DFT results

Formula & Symmetry & Theory & Remark & Magnetic moment [μB/atom] \\
\hline
Al4 N13 Na2 Rb1 Ti6 & No. 164 & r2SCAN+rVV10 & - & 0.00 \\
Sc4GeSe3 & I4/mmm & r2SCAN+rVV10 & - & 0.00 \\
Al2 Be1 N4 Sn1 & No. 7 & r2SCAN meta-GGA & - & 0.00 \\
anticotunnite Mg$_{2}$Ge & - & r2SCAN meta-GGA & - & 0.00 \\
Ba3MoN4 & Pbca & r2SCAN meta-GGA & - & 0.00 \\
K1 S12 Ta1 W5 & No. 6 & r2SCAN+rVV10 & - & 0.00 \\
Co1 Pt2 & No. 186 & GGA-PBEsol & - & 0.00 \\
Ba2LaIn4B4N4 & P3m1 & r2SCAN meta-GGA & the magnetic order is undecided & 0.06 \\
B2 Fe1 O6 Sn1 & No. 148 & r2SCAN meta-GGA & - & 0.00 \\
C1 Hf2 & No. 166 & r2SCAN+D4 & - & 0.00 \\
Be1 In2 Li2 Mg3 Te8 & No. 5 & r2SCAN+rVV10 & - & 0.00 \\
Mn2Fe3GeSi2 & Cmcm & r2SCAN meta-GGA & - & 1.52 \\
LaAl4C3N & Cm & r2SCAN meta-GGA & - & 0.00 \\
O9 Sr2 Ta5 & No. 123 & r2SCAN meta-GGA & - & 0.00 \\
Ba1 O12 W6 & No. 148 & r2SCAN meta-GGA & - & 0.00 \\
Cu1 P3 Si2 & No. 9 & r2SCAN meta-GGA & - & 0.00 \\
Mo2 Ta1 Te4 & No. 2 & r2SCAN meta-GGA & - & 0.00 \\
Ba2La2Zn13 & I4/mmm & r2SCAN+rVV10 & - & 0.00 \\
ordered Zr$_{0.5}$Ti$_{0.5}$O$_{2}$ & No. 13 & r2SCAN meta-GGA & - & 0.00 \\
ordered Mg$_{0.5}$Hg$_{0.5}$In$_{2}$Se$_{4}$ & No. 216 & r2SCAN+rVV10 & - & 0.00 \\
Cd2 Fe3 Ti4 & No. 139 & r2SCAN meta-GGA & the magnetic order is undecided & 0.00 \\
Ag2 Sn5 Te7 & No. 2 & r2SCAN meta-GGA & - & 0.00 \\
Ga2 S8 Sr1 Y9 & No. 10 & GGA-PBEsol & - & 0.00 \\
K$_{6}$Na$_{6}$C$_{28}$H$_{9}$ & No. 143 & r2SCAN+rVV10 & - & 0.00 \\